Compound & Case & Theory & Remark & E$_{seg}$^FS, substitutional solute from bulk IrAl to the IrAl fracture surface (negative = bound) [eV] \\
\hline
Mn substituting for Al at the coincidence interface of IrAl(110) with Ta-terminated WC-type TaN(0001) & one solute atom per 1.14 nm², matched at 9:16 surface cells, rotated by 5.9°, TaN strained by -0.4% and -4.2% & r²SCAN & not checked against measurements; an idealized interface, with no sites tried inside the TaN; the host has moments that may be an artifact; the conductor would break within itself first & 0.45 \\